AlCoSi (space group F-43m), neutral vacancy on the silicon sublattice, relative to the pure elements, supercell of 24 atoms; r2SCAN; formation energy 3.2 eV
Ga5Al3As6Sb2 (space group Pm), neutral Al-on-Sb antisite (next to 1 Al and 3 Ga), 32-atom cell, from the pure elements; r2SCAN (remark: doubtful); formation energy 1.9 eV
Sn3S2Se4, neutral Sn vacancy (next to 1 S and 5 Se) in a sheet, 27-atom cell, from the pure elements; LDA (remark: doubtful: it includes the strain energy of another functional's geometry); formation energy 2.4 eV
MoZrHfN₃ (space group P6₃mc), neutral zirconium antisite on the molybdenum site, relative to the pure elements, supercell of 48 atoms; HSE06 (remark: doubtful: it includes the strain energy of another functional's geometry); formation energy -5.0 eV
ZrTi3V2Si6 (space group Pm), neutral Si-on-Ti antisite (next to 8 Si and 4 Ti), 24-atom cell, from the pure elements; PBEsol; formation energy 1.6 eV
Zn₂Mg₅Sr (space group Immm), neutral vacancy on the magnesium sublattice (10-fold site), relative to the pure elements, supercell of 24 atoms; AM05 (remark: doubtful: it includes the strain energy of another functional's geometry); formation energy 1.1 eV
RuScSr₂O₆ (space group C2/m), neutral vacancy on the strontium sublattice, relative to the pure elements, supercell of 30 atoms; PBEsol (remark: not the ground state; doubtful); formation energy 6.9 eV
CoIrTiGe (space group I-4m2), neutral germanium antisite on the cobalt site, relative to the pure elements, supercell of 32 atoms; vdW-DF-C09 (remark: doubtful: it includes the strain energy of another functional's geometry); formation energy 2.1 eV
AlCr₄AgS₈ (space group F-43m), neutral vacancy on the chromium sublattice, relative to the pure elements, supercell of 28 atoms; SCAN+rVV10 (remark: not the ground state; doubtful: it includes the strain energy of another functional's geometry); formation energy 4.9 eV
MoVF₆ (space group R-3), neutral molybdenum antisite on the vanadium site, relative to the pure elements, supercell of 32 atoms; PBEsol (remark: doubtful: two programs disagree under PBEsol); formation energy 3.0 eV
InPt₄Hf (space group P2₁/m), neutral indium antisite on the hafnium site, relative to the pure elements, supercell of 24 atoms; HSE06 (remark: doubtful: it includes the strain energy of another functional's geometry); formation energy 2.7 eV
SnSi₁₅ (space group P3m1), neutral silicon interstitial, Si-rich case, periodic cell with 64 atoms; HSE06 (remark: doubtful: it includes the strain energy of another functional's geometry); formation energy 2.9 eV
Ti₂SiAs₃ (space group P-4m2), neutral vacancy on the arsenic sublattice (8-fold site), relative to the pure elements, supercell of 48 atoms; r2SCAN; formation energy 1.5 eV
La6NiSn2 (space group P31m), neutral Sn vacancy, 27-atom cell, from the pure elements; r2SCAN (remark: doubtful: the cells may differ in a second way, such as a distortion that only some of them made, so their differences needn't come from the stated change); formation energy 3.0 eV
Pt₂SnO₆, neutral vacancy on the platinum sublattice in a sheet, relative to the pure elements, supercell of 27 atoms; PBEsol; formation energy 4.3 eV
MgZn2S3 (space group Cmc21), neutral Zn vacancy, 48-atom cell, from the pure elements; HSE06 (remark: doubtful: it includes the strain energy of another functional's geometry); formation energy 5.6 eV